DFT results

gaseous CrCp(CO)2(NO), name: dicarbonyl(cyclopentadienyl)(nitrosyl)chromium / ωB97M-V//ωB97X-D3(BJ) (remark: spin-contaminated) / Cr 3d weight in the excess-electron MO of the relaxed anion 50 % / N 2p weight in the excess-electron MO of the relaxed anion 19 % / O 2p weight in the excess-electron MO of the relaxed anion 14 % / C 2p weight in the excess-electron MO of the relaxed anion 12 % / RMS radius of the excess-electron orbital in the relaxed anion 1.8 Å